According to PBEsol ΔSCF on r2SCAN geometries, Sn on Zn's site in zinc-blende ZnS (space group F-43m) (charge +2, atom: S with 1 Sn at 2.42 Å and 3 Zn at 2.44 Å, 2.4 Å from the defect) (remark: such values missed their lab check, which had only other elements) has a S 2p core-level shift (CLS) referenced to the ideal bulk crystal of 1.31 eV.

At the PBEsol ΔSCF on r2SCAN geometries level, the complex formed by oxygen-site sulfur and hafnium-site barium in m-HfO<sub>2</sub> (charge 0, on the O site with 3 Hf at 2.04 to 2.14 Å, atom: S with 1 O at 1.68 Å, 5 Hf at 2.42 to 3.24 Å and 1 Ba at 2.74 Å, part of the defect) (remark: such values missed their lab check, which had only other elements) shows a ΔE<sub>B</sub>(S 2p) relative to S_O (q = 0) of 2.63 eV.